Simulation summary

rock salt ScN by PBEsol -> mean density of states in a window of roughly ±0.4 eV centred on E_F 0.040 states/eV per atom, Voigt–Reuss–Hill shear modulus 166.5 GPa, polycrystalline Young's modulus (Hill) 396.7 GPa, C11 429.9 GPa, C12 106.3 GPa, C44 169.8 GPa